DFT results

monoclinic La2PdPtO6 (space group C2/m, No. 12) was studied in r2SCAN meta-GGA, where its Pugh's ratio B/G equals 3.96, its longitudinal sound velocity v<sub>L</sub> equals 5.01 km/s, its shear-wave speed c<sub>s</sub> equals 2.18 km/s, its average acoustic velocity equals 2.46 km/s, its θ<sub>D</sub> equals 307 K and its minimum lattice thermal conductivity κ<sub>min</sub> equals 0.92 W/(m·K).